Simulation summary

Crystal, Space group, Case, Functional, Remark, Surface energy per unit area [J/m^2]
La3AuS6, P-1, "(110) surface, 7.1 Å film", PBEsol, -, 0.57
La3CrAl3Ge2, #189, "(10-10)-oriented surface, film 18.6 angstroms in thickness", r²SCAN, -, 1.06
In4GeS3, #139, "(100)-oriented surface, film 8.4 angstroms in thickness", BEEF-vdW, doubtful: it includes the strain energy of another functional's geometry, 0.32
Sr3MgIn, #63, "(001)-oriented surface, film 8.7 angstroms in thickness", PBEsol, -, 0.54
ordered Ca2NCl0.5I0.5, #166, "(11-20)-oriented surface, film 7.4 angstroms in thickness", PET-OMAD-S (machine-learned potential), -, 0.75
La2Pt6Zn, #164, "(0001)-oriented surface, film 12.1 angstroms in thickness", r²SCAN, -, 0.87
V10Mo, #12, "(100)-oriented surface, film 10.6 angstroms in thickness", PET-MAD-S 1.6 (machine-learned potential), -, 2.92
ordered K0.5Na0.5HgBr3, #148, "(11-20)-oriented surface, film 3.6 angstroms in thickness", HSE12+SOC, doubtful: it includes the strain energy of another functional's geometry, 0.05
AgInZrTe3, P21/m, "(010) surface, 4.1 Å film", mBEEF, doubtful: it includes the strain energy of another functional's geometry, 0.15
ScCu2Si, #63, "(001)-oriented surface, film 9.5 angstroms in thickness", HISS, doubtful: it includes the strain energy of another functional's geometry, 1.58
Ag3SF2, #71, "(010)-oriented surface, film 4.9 angstroms in thickness", r²SCAN, -, 0.42
Ir3Ni, P4/mmm, "(110) surface, 5.7 Å film", r2SCAN+rVV10, -, 3.47
La2NiSb, #62, "(010)-oriented surface, film 11.2 angstroms in thickness", r2SCAN+rVV10, -, 1.25
Hg2SiTe4, #121, "(101)-oriented surface, film 16.7 angstroms in thickness", LDA, doubtful: it includes the strain energy of another functional's geometry, 0.24
cristobalite-type GeO2, #92, "(101)-oriented surface, film 8.2 angstroms in thickness", r²SCAN, -, 0.66
BaAuSn3, #107, "(100)-oriented surface, film 5.0 angstroms in thickness", r²SCAN, -, 0.49
HgSbTeI, #8, "(010)-oriented surface, film 10.6 angstroms in thickness", HSE06, -, 0.26
Zr3O2, #167, "(10-11)-oriented surface, film 6.9 angstroms in thickness", SevenNet-l3i5 (machine-learned potential), -, 0.70
CeTi2O6, #162, "(11-20)-oriented surface, film 10.1 angstroms in thickness", r2SCAN+rVV10, -, 1.29
VCoNi2Si5, #44, "(100)-oriented surface, film 3.8 angstroms in thickness", PBEsol, -, 1.91
MgMnZn6, Amm2, "(010) surface, 8.3 Å film", BEEF-vdW, doubtful: it includes the strain energy of another functional's geometry, 0.87
Lu2Pt, #62, "(010)-oriented surface, film 4.6 angstroms in thickness", PBEsol, -, 0.97
Ta2AuAl, #99, "(110)-oriented surface, film 10.1 angstroms in thickness", MACE-MPA-0 (machine-learned potential), -, 1.80
Ti2VO6, Pnnm, "(100) surface, 9.3 Å film", HSE06, "doubtful: the run may have ended in a false, metastable or unconverged electronic or spin state", 0.97